compound, space group, functional, remark, result
tetragonal Ga2RhV5, P-4m2, PBEsol, doubtful, "ρab (phonon-limited, 300 K) 83.84 μΩ·cm; 300 K lattice-scattering resistivity along c 170.2 μΩ·cm; λep 0.358; electronic mean free path ℓ at room temperature 2.899 nm"
rhombohedral NaRhSe2, R3m, LDA, -, calculated min. direct gap 0.701 eV